rhombohedral ordered In0.5Ga0.5AlO3 [R3, rhombohedral] | SevenNet-0 (machine-learned potential) (remark: without LO-TO splitting) | highest-frequency Γ mode without LO–TO splitting: 655 1/cm
Na2ZnSiO4 [Pc], +2.4% biaxial strain in the (001) plane, other dimensions held | PBE | CBM effective mass: 0.42 m0
monoclinic ordered MgSn0.5Si0.5P2 [C2, monoclinic] | MACE-MPA-0 (machine-learned potential) (remark: without LO-TO splitting) | highest-frequency Γ mode without LO–TO splitting: 419 1/cm
orthorhombic ordered GeS0.5Se0.5 [Pmn2_1, orthorhombic] | LDA | hole effective mass (harmonic mean over directions): 0.307 m0
MgGeN2 [R3m] | MACE-MPA-0 (machine-learned potential) | volume per atom: 13 Å³ per atom
AlBN2 [P-4m2], -1% biaxial strain in the (100) plane | PBEsol+D3 (remark: doubtful) | hole effective mass (harmonic mean over directions): 0.740 m0
CsCl-type ScMg | LDA | electronic density of states near the Fermi level (within about 0.2 eV): 1.300 states/eV per atom | average Fermi velocity: 3.034 10⁵ m/s
tetragonal ordered HfSiSe0.5S0.5 [P4mm, tetragonal] | SCAN | bulk elastic modulus: 118 GPa